{"formula": "cubic SrTiO3", "sg": "Pm-3m", "case": "-1.2% uniaxial strain along [110]", "xc": "GGA-PBEsol", "remark": "doubtful", "hole mass (harmonic mean over directions) [m_e]": 1.109}
{"formula": "HfZrTi2S8", "sg": "Cmm2", "case": "+1% biaxial strain in the (001) plane", "xc": "GGA-PBE", "remark": "doubtful: the gap is so narrow that the bands may be inverted", "hole mass (harmonic mean over directions) [m_e]": 0.250}